First-principles data

compound & case & method & remark & a-axis Born effective charge averaged over the O atoms [e] & mean Born charge of oxygen in the b direction [e] & mean cc component of the Born effective charge tensor of O [e] \\
\hline
Al-doped rutile TiO$_2$ with 2 Al replacing Ti and 1 O vacancy per 16 formula units & lowest arrangement found, (101) film at +1% biaxial strain, space group P1, the ideal rutile cell's axes & PBEsol on r²SCAN+rVV10 geometries & not checked against measurements; the rutile cell can't hold a distortion that may lower it; for one orientation of the dopants & -2.69 & -2.70 & -3.42 \\